First-principles data

Q: What does optB86b-vdW give for ZnThBr6 [C2/m] (remark: doubtful: it includes the strain energy of another functional's geometry)?
A: The heat of formation is -1.6 eV atom⁻¹.

Q: What does AM05+SOC give for GePb2Si2C4Sn [P1, No. 1] (remark: doubtful: it includes the strain energy of another functional's geometry)?
A: The heat of formation is 0.7 eV atom⁻¹.